First-principles data

| crystal | functional | C-H distance in the transition state (breaking bond) [Å] | magnitude of the transition state's imaginary frequency (rigid slab) [cm-1] | net Bader charge on the adsorbate in the transition state [e] | zero-point correction to the forward barrier [eV] |
|---|---|---|---|---|---|
| elementary step CHCHCHCHCHCH* + * → CHCHCHCHCHC* + H* on Co(0001) | rev-vdW-DF2 | 1.68 | 747 | -1.11 | -0.12 |